Calculations on IrBiSe (space group Pmn21) with r²SCAN+rVV10 yield a cell volume per atom of 21.9 Å3/atom.
With the study of a defect (r²SCAN, against HSE06's band edges), we obtain for interstitial H (H_i) in γ-CuI a defect formation energy for a midgap Fermi level, minimized over the allowed atomic chemical potentials of 1.40 eV.
Calculations on Be2Cu2Ni(001) (space group I4/mmm) with r2SCAN (remark: on (001), next to Be and Cu) yield a DFT-r2SCAN energy of side-by-side H2 dissociation products of -0.49 eV.
Calculations on S4O11 (space group P21) with HSE06 yield a theoretical energy gap of 4.63 eV.
Calculations on interstitial H (H_i) in Sn3Na2O7 (space group P-1) with a hydrogen-like model (on r²SCAN+rVV10's band mass) (remark: a hydrogen-like estimate) yield an E_C − E_D of interstitial hydrogen (DD-RSH-CAM) of 0.10 eV and a DD-RSH-CAM energy separation between the deepest defect level and the nearer of the VBM and CBM of 0.10 eV.
With HSE06, we obtain for BaCs2SiO4 (space group P213) a theoretical energy gap of 5.56 eV.
Calculations on WTi3Ge4Sb2Te2(001) (space group P4mm) (slab: large) with RPBE yield a RPBE adsorption energy of H of -0.13 eV, a RPBE adsorption energy of OH of 0.40 eV and an E_ads(H) − E_ads(OH) (RPBE) of -0.52 eV.
Calculations on Rh2Co4CuTe12 (space group C2/m) with r²SCAN+rVV10 yield an E_f of -0.24 eV atom⁻¹.
With r²SCAN+U, we obtain for Al2Mn3Si3O12 garnet an E_f of -2.90 eV atom⁻¹. Experimentally, it has a formation enthalpy of -5693.6 kJ/mol, or -2.9505 eV/atom (spessartine, 298 K).
Calculations on HfTiZn3Ga2Ge (space group Pmmm) with r2SCAN yield an E_f of -0.36 eV atom⁻¹.
With r²SCAN+rVV10, we obtain for Ge2WO6 (space group Cmmm) a magnetization M of 0.00 μ_B/atom.
With r²SCAN+D4, we obtain for a neutral Se-site vacancy (VSe) in PtSe4 (space group P21/c) (Se-rich) a defect formation enthalpy ΔH_f of 1.00 eV.
With r2SCAN, we obtain for SnGe2O6 (space group P42/mnm) a bulk modulus of 234 GPa.
With r2SCAN, we obtain for the (10-13) surface of Ca23HgSb8(BO3)8 (space group P-6m2) (remark: may be polar) a specific surface energy of 0.89 J/m2.
With r2SCAN, we obtain for Al2Y6O (space group Fm-3m) a bulk modulus of 65 GPa.
With r²SCAN+U, we obtain for ThCoO3 (space group Pnma) a theoretical energy gap of 3.05 eV.
Calculations on VHgAgO4(010) (space group Pnma) with r2SCAN yield a specific surface energy of 0.47 J/m2.
Calculations on BaSe2 (space group C2/c) with r²SCAN+rVV10 yield a magnetization M of 0.00 μ_B/atom.
Calculations on Al2GaSc3ZnO10 (space group P2/m) with r2SCAN yield an E_f of -3.16 eV atom⁻¹.
With r2SCAN, we obtain for TiMgN2 (space group P4/mmm) a theoretical energy gap of 0.00 eV.
With r²SCAN+rVV10, we obtain for Sn2HfMg2Se8(11-2) (space group C2/m) a specific surface energy of 0.51 J/m2.
With r²SCAN+U+rVV10, we obtain for MoSiO5 (space group Pnma) an E_f of -2.33 eV atom⁻¹.
With r²SCAN+rVV10, we obtain for Mg2BiLi3O6 (space group C2/m) a magnetization M of 0.00 μ_B/atom.
Calculations on Zn7Ni16Tm6 (space group Fm-3m) with a learned potential, on a structure that the potential relaxed and DFT didn't yield a volume after relaxation with a machine-learning interatomic potential instead of DFT of 14.37 Å3/atom, an energy of formation ΔE_f from a machine-learned interatomic potential at the geometry optimized with that potential rather than DFT of -0.420 eV atom⁻¹ and an energy relative to competing phases from a machine-learning potential, on a geometry optimized with the potential but not with DFT of 7 meV/atom.